Calculated properties

loss of one Cl atom from adsorbed SiHCl to the Co(0001) surface, leaving SiH* and Cl* | r2SCAN+rVV10//rev-vdW-DF2 (remark: the same calculation in rev-vdW-DF2 missed its lab check) | E_a from the adsorbed reactant: 0.03 eV
loss of one H atom from adsorbed CH3C(CH2)N to the W(110) surface, leaving CH3C(CH)N* and H* | optB88-vdW//rev-vdW-DF2 (remark: the same calculation in rev-vdW-DF2 missed its lab check) | E_a from the adsorbed reactant: 0.39 eV
the reaction CHCHC* → CCHC* + H* on Rh(211) | RPBE//rev-vdW-DF2 | E_a from the adsorbed reactant: 1.13 eV
surface decomposition of RuHF4* to RuF4* + H* on the Al termination of RuAl(100) | rev-vdW-DF2 (remark: this method missed its lab check) | E_a from the adsorbed reactant: 0.55 eV
the reaction Al(CH3)2Cl* → Al(CH3)2* + Cl* on Al-terminated γ-TiAl(110) | RPBE//rev-vdW-DF2 (remark: the top lies below the separated reactants or products) | E_a from the adsorbed reactant: 0.21 eV | saddle-point energy with respect to the gaseous reactant: -0.29 eV
reaction Cu(acac)2* → Cu(acac)* + acac* on Al-terminated θ-CuAl2(001) precovered with 5.5 CH3 per nm², 1.83 nm² cell, acac: acetylacetonate | RPBE//rev-vdW-DF2 (remark: a bond is so stretched that an adsorbate may be little more than its pieces; the layer rearranges into a higher form than its reference, and a lower one may exist; the saddle has no imaginary mode on a rigid slab; the surface itself rearranges; the reactant is unbound in this method, so this means little) | E_a from the adsorbed reactant: 0.48 eV
SiBr2Cl2_ads → SiBr2Cl_ads + Cl_ads on silicon-terminated NbSi2(10-12) | r2SCAN+rVV10//rev-vdW-DF2 (remark: the same calculation in rev-vdW-DF2 missed its lab check; a lower path, on which other bonds change too, may exist) | E_a from the adsorbed reactant: 0.46 eV | saddle-point energy with respect to the gaseous reactant: -0.01 eV
the reaction CF2C(O)CHC(CF3)O* → CF2C(O)CHC(CF2)O* + F* on Cu(111) | RPBE//rev-vdW-DF2 | E_a from the adsorbed reactant: 1.07 eV
reaction CHCHC* → CHC* + CH* on Si-terminated PtSi(011) (axes b < a < c) | r2SCAN+rVV10//rev-vdW-DF2 (remark: the same calculation in rev-vdW-DF2 missed its lab check) | E_a from the adsorbed reactant: 1.98 eV
the reaction BHBr2* → BBr2* + H* on Mo(110) | optB88-vdW//rev-vdW-DF2 (remark: the same calculation in rev-vdW-DF2 missed its lab check; only an estimate, as no saddle converged; a reactant or product has no intact minimum; further bonds break past the saddle) | E_a from the adsorbed reactant: 0.55 eV | saddle-point energy with respect to the gaseous reactant: -2.14 eV
dissociation of adsorbed cyclo[C(CCH2)CCHCHCH] into cyclo[C(CCH)CCHCHCH]* and H* on Al/Ni-terminated NiAl(110) | optB88-vdW//rev-vdW-DF2 (remark: the same calculation in rev-vdW-DF2 missed its lab check) | E_a from the adsorbed reactant: 1.03 eV
the reaction CH4* → CH3* + H* on Si-terminated tetragonal WSi2(112) | optB88-vdW//rev-vdW-DF2 (remark: the same calculation in rev-vdW-DF2 missed its lab check) | E_a from the adsorbed reactant: 1.53 eV | saddle-point energy with respect to the gaseous reactant: 1.35 eV
the reaction CoH(PF3)2* → Co(PF3)2* + H* on Al/Co-terminated CoAl(110) | r2SCAN+rVV10//rev-vdW-DF2 (remark: the same calculation in rev-vdW-DF2 missed its lab check; the saddle has no imaginary mode on a rigid slab; the slab's lower magnetic state isn't used) | E_a from the adsorbed reactant: 0.19 eV
N2H4(ad) → NH2NH(ad) + H(ad) on EtCp/Ru(0001) (EtCp precoverage 1.9 × 10¹⁴ cm⁻²), supercell area of 1.59 nm² | rev-vdW-DF2 (remark: this method missed its lab check on clean surfaces' barriers) | E_a from the adsorbed reactant: 0.80 eV | activation energy of the reverse reaction from the separately adsorbed products: 1.75 eV
reaction Ta((CH3)3CN)(N(CH3)2)3(NH)* → Ta((CH3)3CN)(HN(CH3)2)(N(CH3)2)2N* on N-terminated ε-TaN(10-11) | RPBE//rev-vdW-DF2 | E_a from the adsorbed reactant: 1.35 eV
CH2NH2* → CH2* + NH2* on Ni(111) | r2SCAN+rVV10//rev-vdW-DF2 (remark: the same calculation in rev-vdW-DF2 missed its lab check) | E_a from the adsorbed reactant: 1.02 eV